Simulation summary

tetragonal BaLaO₅V₂ in P4/mmm by PBEsol+DMFT -> largest lasting moment of a d shell in the paramagnet 1.976 μB, largest instantaneous moment of a d shell 2.316 μB, mass enhancement of the quasiparticles 4.594
Mg2Cd3S4Se in Imm2, -0.75% biaxial strain in the (001) plane by r2SCAN -> volume 24.8 Å³/atom